Calculated properties

At the r2SCAN+U level, Ac2Ba2Fe4O11 in Cmmm shows a number of electrons in occupied 5f states per Ac atom of 0.4, an occupied Ac 5f band center relative to the valence band maximum of -2.44 eV, a number of electrons in occupied 2p states per O atom of 5.1 and an occupied O 2p band center relative to the valence band maximum of -2.28 eV.
At the r2SCAN level, LiCrS2 in P-3m1 shows a bulk modulus K of 66 GPa.
According to r2SCAN+U, LiMnNaO3 in C2/m has a width of the fully spin-polarized energy window below the VBM of 0.36 eV and an energy of the other spin channel's band edge above the conduction band minimum of 0.85 eV.
According to HSE06, Sr8Co8O23 in I4mm has a calculated energy gap of 0.00 eV.
At the r2SCAN level, B2Fe3Sc in P6/mmm shows a Fe–B nearest-neighbor distance of 2.11 Å and a Sc–B nearest-neighbor distance of 2.79 Å.
At the r2SCAN level, Fe3Zn4 in I4/mmm shows an interband imaginary permittivity ε″ at 3 eV of 15 and an interband imaginary permittivity ε″ at 5 eV of 7.3.
According to r2SCAN+U, Cd2CoNpO6 in P21/c has an energy above the hull (EAH) of 28 meV/atom and a density ρ of 8.30 g cm⁻³.
According to r2SCAN, Ag2O4Zn in I41/a has a number of electrons in occupied 4d states per Ag atom of 9.1, an occupied Ag 4d band center relative to the valence band maximum of -4.54 eV, a number of electrons in occupied 3d states per Zn atom of 9.9, an occupied Zn 3d band center relative to the valence band maximum of -4.55 eV, a number of electrons in occupied 2p states per O atom of 5.0 and an occupied O 2p band center relative to the valence band maximum of -2.77 eV.
According to r2SCAN+rVV10 shifted to the HSE06 gap, K2Se4SrTh in P2/m has a direct optical absorption onset E_onset at 1 μm⁻¹ of 3.45 eV, a calculated absorption onset relative to the band gap of 0.70 eV, a direct optical absorption onset E_onset at 10 μm⁻¹ of 3.69 eV, an α at 589 nm (direct transitions only) of 0.00 per μm and a maximum theoretical PV efficiency for a 0.5-micrometer-thick absorber (direct absorption only) of 2.2 %.
At the r2SCAN+rVV10 level, ClFRbTl in P3m1 shows a CBM effective mass of 1.00 m_e.
According to r2SCAN+U, Ba2GdPuO6 in Fm-3m has a modulus of the Gd atomic spin moment with SO coupling of 6.79 μ_B and a modulus of the Pu atomic spin moment with SO coupling of 2.58 μ_B.
At the r2SCAN+rVV10 level, Ag2BaBi2 in P4/nmm shows an Ag–Bi nearest-neighbor distance of 2.78 Å and a Ba–Bi nearest-neighbor distance of 3.69 Å.